{"compound": "Ag7AuGa2Sb", "space_group": "Cm", "method": "DFT (PBEsol)", "remark": "doubtful", "energy of mixing from Au8Ga2Sb and Ag8Ga2Sb in the C2/m structure [meV/atom]": -10.98}
{"compound": "Ag2Au6Ga2Sb", "space_group": "Cm", "method": "HSE06 hybrid DFT", "remark": "doubtful", "energy of mixing from Au8Ga2Sb and Ag8Ga2Sb in the C2/m structure [meV/atom]": -23.57}